Simulation summary

[r2SCAN with HSE06 band edges] CdZn3O4 in Pmn2_1, In replacing Cd, in the growth that favours it most (remark: further charges may be stable): E_f(q = +1, E_F = E_VBM) = -1.92 eV, E_f(q = 0, E_F = E_VBM) = 0.04 eV
[r2SCAN meta-GGA] zinc blende GaAs in F-43m, H interstitial: (1+/1-) defect level above the top of the valence band = 0.70 eV